Rh interstitial in a-Ta2O5, average of the lowest-energy sites of the cells by r2SCAN+rVV10 on r2SCAN geometries (remark: not checked against measurements; a learned potential made the glass) -> charge-state transition level (3+/2+) referenced to the VBM 1.71 eV, charge-state transition level (2+/+) referenced to the VBM 2.02 eV, charge-state transition level (+/-) referenced to the VBM 2.73 eV
cubic strontium titanate (#221), Mn_i center by r2SCAN with HSE06 band edges (remark: not converged with the cell's size; a lower state may be missing; a charge may not be stable; less sure for a partly filled d or f shell; an unsure finite-size correction; the carriers may be the host's own; the host's gap is unsure) -> charge-state transition level (7+/5+) referenced to the VBM 0.04 eV, charge-state transition level (7+/5+) under the CBM 3.29 eV
Zn4SeS3 (#215), Y_Zn center, alloy with an ordered atomic arrangement by G0W0 from r2SCAN + r2SCAN relaxation energies (remark: a charge may not be stable; less sure for a partly filled d or f shell; the host's gap may be too narrow; the carriers may be the host's own; not converged with the cell's size; not checked against measurements) -> charge-state transition level (+/-) referenced to the VBM 3.34 eV
cassiterite (tin dioxide), v_Sn center, net magnetization 1 μB (q = -3), 0 μB (q = -4) by HISS (remark: an unsure charge correction; this method missed its lab check) -> charge-state transition level (3-/4-) referenced to the VBM 3.15 eV, charge-state transition level (3-/4-) under the CBM 0.90 eV
wurtzite beryllium oxide (#186), (v_O–Li_Be) defect complex, minimum-energy configuration at every charge state by r²SCAN (remark: not checked against measurements) -> acceptor ionization energy (0/-) 4.23 eV, pressure coefficient of the (0/-1) transition level relative to the valence band maximum -11 meV/GPa, d[EC − ε(0/-1)]/dP 61 meV/GPa
Mg interstitial in a-Y2O3, average of the lowest-energy sites of the cells by HSE06 on r2SCAN geometries (remark: not checked against measurements; a learned potential made the glass; charge or spin leaves the guest in some cells; a charge between them is left out, as it didn't stay on the guest) -> charge-state transition level (2+/0) referenced to the VBM 4.47 eV
GaAlSb2 (#115), N_i center, alloy with an ordered atomic arrangement by r2SCAN+rVV10 with HSE06 band edges (remark: a lower state may be missing; spin-orbit coupling matters here, and is left out; a charge may not be stable) -> charge-state transition level (+/0) referenced to the VBM 0.08 eV, donor ionization energy (+/0) 1.01 eV
rhombohedral lithium niobate (#161), Au_i center by r2SCAN with HSE06 band edges (remark: a lower state may be missing; spin-orbit coupling matters here, and is left out; less sure for a partly filled d or f shell; the host's gap is unsure; the guest may have taken a host atom's site) -> charge-state transition level (3+/+) referenced to the VBM 2.37 eV, charge-state transition level (3+/+) under the CBM 2.67 eV
alpha-tellurium dioxide (#92), Ag_i center by r2SCAN with HSE06 band edges (remark: a lower state may be missing; less sure for a partly filled d or f shell; the host's gap may be too narrow) -> charge-state transition level (2+/+) referenced to the VBM 0.80 eV, charge-state transition level (2+/+) under the CBM 3.37 eV, charge-state transition level (+/-) referenced to the VBM 2.71 eV, charge-state transition level (+/-) under the CBM 1.46 eV
HfZrO4 (HZO) (#65), Mn_i center by DD-RSH-CAM (remark: a lower state may be missing; less sure for a partly filled d or f shell; a charge may not be stable; this method missed its lab check) -> charge-state transition level (-/3-) referenced to the VBM 6.34 eV, charge-state transition level (-/3-) under the CBM 0.18 eV
MgO (Fm-3m), Cr on Mg's site, net spin 2 μB at charge +2 and 3 μB at charge +1 by DD-r2SCAN -> charge-state transition level (2+/+) referenced to the VBM 1.06 eV, charge-state transition level (2+/+) under the CBM 7.56 eV
substitutional Ga on the Mo site in freestanding 2H-MoTe2 monolayer by HSE (remark: such values missed their lab check) -> charge-state transition level (+/0) referenced to the VBM 0.25 eV, donor ionization energy (+/0) 1.32 eV, ε(+1/0) vs. vacuum -4.97 eV, acceptor ionization energy (0/-) 0.83 eV, charge-state transition level (0/-) under the CBM 0.73 eV, ε(0/-1) vs. vacuum -4.38 eV
α-quartz silica (#154), (F_i–C_Si) defect complex, net magnetization 0 μB (q = +1), 1 μB (q = 0) by r²SCAN (remark: the same atoms are lower as another defect; it has rearranged away from the named sites; this method missed its lab check) -> charge-state transition level (+/0) referenced to the VBM 2.11 eV, donor ionization energy (+/0) 4.50 eV
Ga7AlAs8 (F-43m), Sn on As's site, an ordered alloy, on the 16e site with 4 Ga neighbours at a mean 2.46 Å by r2SCAN with HSE06 band edges (remark: spin-orbit coupling matters here, and is left out; this method missed its lab check) -> acceptor ionization energy (0/-) 0.30 eV, charge-state transition level (0/-) under the CBM 1.19 eV
beta-gallium oxide, (Li_i–Zn_Ga) defect complex, minimum-energy configuration at every charge state by r²SCAN (remark: its two charges lie on unlike sites or axes; one charge would lose its carrier to a band; not checked against measurements) -> charge-state transition level (+/0) referenced to the VBM -0.08 eV, pressure coefficient of the (+1/0) transition level relative to the valence band maximum 2 meV/GPa, d[EC − ε(+1/0)]/dP 44 meV/GPa
hexagonal lanthanum oxide (#164), (v_O–Zr_La) defect complex, minimum-energy configuration at every charge state by DD-r2SCAN (remark: its two charges lie on unlike sites or axes; not checked against measurements) -> charge-state transition level (2+/+) referenced to the VBM 4.70 eV, pressure coefficient of the (+2/+1) transition level relative to the valence band maximum 29 meV/GPa, d[EC − ε(+2/+1)]/dP -26 meV/GPa